Calculated properties

* BaSrTe2O6 (space group Pm), +3% biaxial strain in the (001) plane, other dimensions held: SevenNet-l3i5+D3(BJ) (machine-learned potential) strain-induced change in total energy 10.92 meV per atom, avg. in-plane stress (+ = tension) 2.989 GPa
* half-Heusler HfNiSi, +2.25% axial strain along [001] at fixed cross-section: GGA-PBEsol strain-induced change in total energy 6.692 meV per atom, uniaxial tensile stress (negative in compression) 6.080 GPa
* L12 AgCu3 (space group Pm-3m), (001) in-plane biaxial strain of -2%: PET-OMat-S (machine-learned potential) strain-induced change in total energy 3.866 meV per atom, avg. in-plane stress (+ = tension) -2.511 GPa
* K2NiF4-type Ca2SiO4 (space group I4/mmm), +2% biaxial strain in the (110) plane: r²SCAN strain-induced change in total energy 9.729 meV per atom, avg. in-plane stress (+ = tension) 7.414 GPa
* GeSn (space group I-4m2), (001) in-plane biaxial strain of +1.6%: GFN1-xTB (tight binding) strain-induced change in total energy 3.274 meV per atom, avg. in-plane stress (+ = tension) 1.045 GPa
* C2MoSiW2 (space group Amm2), under +2.25% shear between [001] and [010]: PET-MAD-S 1.6 (machine-learned potential) strain-induced change in total energy 0.556 meV per atom, σ_shear 0.750 GPa
* Sn5Si7 (space group P3m1), -0.8% biaxial strain in the (10-10) plane: PET-OMAD-S (machine-learned potential) strain-induced change in total energy 1.074 meV per atom, avg. in-plane stress (+ = tension) -0.859 GPa
* C4Mo3Ti (space group C2/m), (001) in-plane biaxial strain of +1%: PET-OMAD-S (machine-learned potential) strain-induced change in total energy 3.610 meV per atom, avg. in-plane stress (+ = tension) 5.697 GPa